Eu2IrAl3 (P6_3/mmc, no. 194) was studied in PBE+U, where its volume per atom equals 21.2 A^3/atom.